DFT results

crystal & symmetry & system & theory & volume [Å³ per atom] \\
\hline
Cu3Au3InSn & Pmm2 & - & LDA & 17 \\
LaScF6 & P2/m & - & PET-MAD-S 1.6 (machine-learned potential) & 15 \\
ordered Cd0.5Zn0.5Ga2O4 & C2/m & (001) biaxial strain, ε = +0.5% & PBE & 11 \\
Mg2CdO3 & P-3m1 & - & PBEsol & 11 \\